With r2SCAN+rVV10, we obtain for the reaction Si-N + H2 → Si-H + H-N of one molecule with one Si-N bond in amorphous phase of Si3N4 (product of attack at the Si of one SiN4 unit, on a typical 1.75 Å bond whose leaving N was shared by 3 Si at 113° and 123° to it) (remark: a learned potential made the glass; the attacked bond doesn't fully break) a distance of the departing nitrogen atom from the attacked silicon atom of 1.94 Å, a separation between the Si under attack and the incoming molecule's attacking H of 1.56 Å, a d(H_attacking–H_transferred) of 2.26 Å and a d(N_leaving–H_transferred) of 1.04 Å.

With r2SCAN+rVV10, we obtain for the reaction Si-N + NH3 → Si-NH2 + H-N of one molecule with one Si-N bond in Si52N56H16 supercell representing Si-rich amorphous SiN:H with 13 at% H (at one 1.78 Å bond picked for a low transition state, with the attacked Si bonded to 3 N and 1 Si, and the leaving N to 3 Si at angles of 103° and 113° to the bond, with the molecule beside it, before it reacts) (remark: the glass is a bond-switching model) a distance of the departing nitrogen atom from the attacked silicon atom of 1.86 Å, a Si···N separation of the attacked centre and the guest molecule's N of 1.99 Å, a distance between the attacking molecule's nitrogen and the transferring hydrogen of 1.03 Å and a d(N_leaving–H_transferred) of 2.54 Å.